| formula | system | functional | remark | result |
|---|---|---|---|---|
| hydroxylated α-Al2O3(0001), with 15.3 bridging OH per nm² | ordered monolayer of the aminosilane C22H49NSi (O-H* + R-SiMe2(NMe2) → O-SiMe2R* + HNMe2, R = octadecyl) | r2SCAN+rVV10 on rev-vdW-DF2 geometries | not checked against measurements; a small difference, which magnifies errors | incremental reaction energy per added molecule (2.04 → 2.56 nm⁻², negative if exothermic) -1.9 eV; incremental reaction energy per added molecule (2.56 → 3.41 nm⁻², negative if exothermic) 1.6 eV |
| amorphous HfO2 with 6.7 OH/nm² | inhibitor layer of trichloro(propyl)silane (bound by Si(nPr)Cl3 + H* → SiC3H7Cl2* + HCl), 1.19 nm² cell | ωB97M-V//r2SCAN+rVV10 | r2SCAN+rVV10 missed its lab check on layers' densities and losses; one patch of a glass that a learned potential made | reaction energy per molecule for raising the grafting density from 0 to 0.8 nm⁻² -1.11 eV; reaction energy per molecule for raising the grafting density from 0.8 to 1.7 nm⁻² -0.96 eV; reaction energy per molecule for raising the grafting density from 1.7 to 2.5 nm⁻² -0.67 eV; reaction energy per molecule for raising the grafting density from 2.5 to 3.3 nm⁻² -0.25 eV |
| clean (111) facet of Cu | inhibitor layer of pentanenitrile (bound by BuCN → C5H8N* + ½ H2), 1.48 nm² cell | RPBE//r2SCAN+rVV10 | r2SCAN+rVV10 missed its lab check on layers' densities and losses; this layer may not form | reaction energy per molecule for raising the grafting density from 0 to 0.7 nm⁻² 1.43 eV; reaction energy per molecule for raising the grafting density from 0.7 to 1.3 nm⁻² 1.35 eV; reaction energy per molecule for raising the grafting density from 1.3 to 2 nm⁻² 1.49 eV; reaction energy per molecule for raising the grafting density from 2 to 2.7 nm⁻² 1.43 eV; reaction energy per molecule for raising the grafting density from 2.7 to 3.4 nm⁻² 1.41 eV; reaction energy per molecule for raising the grafting density from 3.4 to 4 nm⁻² 1.67 eV |